Calculated properties

## Ru3Ba2O8 (#12), (100) face
r2SCAN meta-GGA results
IP: 1.39 eV